Calculated properties

According to HSE, orthorhombic GaK6P5 (Pmmn) has a calculated least direct gap of 0.73 eV and a calculated band gap with spin-orbit coupling of 0.73 eV. At the HSE level, CoSeCl (P3m1) shows a calculated least direct gap of 2.91 eV and a calculated band gap with spin-orbit coupling of 2.36 eV.